Simulation summary

Q: What does r2SCAN with HSE06 band edges give for Ti_{i} in monoclinic ZrO2 (P2_1/c) (remark: a lower state may be missing)?
A: The most positive stable charge state is 4 e.

Q: What does HSE06 on r2SCAN geometries give for an H atom (of a hydroxyl; nearest O at 1.017 and 1.58 Å; its O has Zn at 2.04 Å (which has 5 O), In at 2.14 Å (5 O), Zn at 2.14 Å (4 O)) at interstitial H (charge -1; as a hydroxyl; nearest metals Zn at 2.3 Å, Zn at 2.3 Å, In at 2.5 Å, Zn at 2.6 Å and Zn at 2.6 Å) in amorphous indium zinc oxide with an atomic In:Zn ratio of 1:5 (remark: such values missed their lab check, which had only other elements; a learned potential made the glass; it may ionize in a larger cell; metals trap two of the electrons, and in HSE06 such forms are almost never as stable as charge +1; includes a lasting rearrangement of the glass)?
A: The quadrupolar coupling C_Q(²H) is 0.153 MHz and the EFG asymmetry parameter η is 0.09.

Task: estimate the harmonic transition-state theory on r2SCAN+rVV10//rev-vdW-DF2 result for the reaction Ta(NH2)F5* → Ta(NH)F5* + H* on N-terminated ε-TaN(10-11) (remark: the same calculation in rev-vdW-DF2 missed its lab check on barriers; a bond is so stretched that an adsorbate may be little more than its pieces; the barrier may be far too high, as the path may not begin at the reactant's lowest pose; further bonds break past the saddle).
Answer: log10 of the forward rate coefficient in s⁻¹ at 200 °C -3.8, log10 of the forward rate coefficient in s⁻¹ at 300 °C -0.6 and log10 of the forward rate coefficient in s⁻¹ at 400 °C 1.6

Task: estimate the RPBE//r2SCAN+rVV10 result for the etch step CH3Cl(g) → CH3 (on 1 O) + Cl (on 1 Ti) (CH3Cl breaking its C-Cl bond) on bare (110) surface of rutile TiO2 (1.15 nm² cell) (remark: not checked against measurements; sensitive to the slab's thickness).
Answer: intrinsic barrier from the adsorbed state 2.01 eV, TS energy relative to separated reactants 2.06 eV, transition-state energy relative to the final state, ETS − EFS 2.43 eV and max_(i<j) (Ej − Ei) along the reaction path 2.06 eV

Task: estimate the transition-state theory on r2SCAN+rVV10 result for the reaction [C2H2N3]* + Hf(NMe2)4 → NMe2* + [C2H2N3]Hf(NMe2)3 (Hf(NMe2)4 = tetrakis(dimethylamido)hafnium) at a full inhibitor layer of 1,2,4-triazole (bound by triazole + OH* → C2H2N3* + H2O; 3.4 per nm²) on amorphous SiO2 with 4.1 OH/nm² (1.45 nm² cell, gas at 10 Pa) (remark: not checked against measurements; one patch of a glass that a learned potential made; the slab has a lower form; with estimated vibrations).
Answer: kB T² d ln k_des/dT for the gaseous product at 250 °C 0.90 eV, lg(A/s⁻¹), desorption of the gaseous product, T = 250 °C 20.3 and lg(k_des/s⁻¹) for gaseous product desorption, T = 250 °C 11.7

Q: What does PBE0-D3(BJ)/SMD//B3LYP-D4 with no outer waters give for the aqueous equilibrium [Co(H2O)6]²⁺ + C5H7O2⁻ ⇌ [Co(C5H7O2)(H2O)4]⁺ + 2 H2O (ligand, in any protonation state: acetylacetonate) (remark: the same calculation in ωB97M-V/SMD missed its lab check; the method's mean absolute error on like measurements is 8.8 log units)?
A: The base-10 logarithm of the binding constant K at 25 °C is 14.4.

Task: estimate the PBE0-D3(BJ)/SMD//B3LYP-D4 result for OH⁻-induced splitting of Ge(GeH3)(SiH3)(OH)-SiH3 (SiGe model cluster) at its Ge–Si bond under aqueous conditions (3 further explicit waters, etchant at 1 mol/L, associative path) (remark: this method missed its lab check).
Answer: relative Gibbs energy of the pre-reactive complex (25 °C, separated reactants as zero) 7.6 kJ mol⁻¹, Gibbs free energy of the first transition state (Ge-O bond formation and H transfer) relative to the separated reactants at 25 °C 35.7 kJ mol⁻¹, Gibbs free energy of the first intermediate (adduct) relative to the separated reactants at 25 °C 35.1 kJ mol⁻¹, free energy of intermediate 2, with the bond cleaved and a new group on the centre, relative to the isolated reactants at 25 °C 79.6 kJ mol⁻¹, G(TS3, H transfer) − G(isolated reactants) at 25 °C 87.1 kJ mol⁻¹ and ΔG of the product complex vs. separated reactants (25 °C) 17.0 kJ mol⁻¹

Task: estimate the r²SCAN result for an O atom (bonded to 1 In, 1 Ga and 2 Zn; 2.78 Å from the defect) at an O vacancy holding one H (charge -1; as H on metal; the missing O was bonded to 1 In and 3 Zn; nearest metals In at 1.4 Å, Zn at 2.2 Å, Zn at 2.4 Å, Zn at 3.0 Å and In at 3.2 Å) in amorphous InGaZnO4 (remark: not checked against measurements; a learned potential made the glass; metals trap two of the electrons, and in HSE06 such forms are almost never as stable as charge +1; includes a lasting rearrangement of the glass; without the cell's charged background, about 0.2 eV higher per unit of positive charge; with the core hole its sign may differ).
Answer: O 1s BE shift (initial state only) vs. mean O BE of the defect-free film 0.04 eV and initial-state O 1s core-level binding energy shift relative to the same atom in the defect-free structure -0.13 eV